DFT results

| compound | case | method | remark | result |
|---|---|---|---|---|
| amorphous In-Ga-Zn oxide (In:Ga:Zn = 1:4:1) | Ga atom (bonded to 5 O at 1.91 to 2.02 Å), defect-free, quenched sample 5 | r2SCAN with semicore states | such values missed their lab check; a learned potential made the glass | quadrupole coupling C_Q of ⁷¹Ga 17.4 MHz |
| amorphous In-Ga-O with In:Ga = 1:5 | Ga atom (bonded to 4 O; 3.26 Å from the defect) at an O vacancy (charge 0; the missing O was bonded to 3 Ga; nearest metals Ga at 1.4 Å, Ga at 1.7 Å, Ga at 2.8 Å, Ga at 3.1 Å and Ga at 3.3 Å) | DFT (r2SCAN) | such values missed their lab check; a learned potential made the glass; includes a lasting rearrangement of the glass; the sign means little, as η is near 1 | quadrupole coupling C_Q of ⁷¹Ga 18.8 MHz; field-gradient asymmetry η 0.90 |